Formula  Symmetry  Functional  Calculated Eg^dir [eV]
orthorhombic Cs2InPaO5  Imma  HSE  3.59
orthorhombic Pb2MnWO6  Pnma  r2SCAN+U  2.36